Calculated properties

Compound & Space group & Method & Product of resistivity and electron mean free path along the least favourable axis [×10⁻¹⁶ Ω m²] \\
\hline
TiVW6 & P4/mmm & r²SCAN & 8.74 \\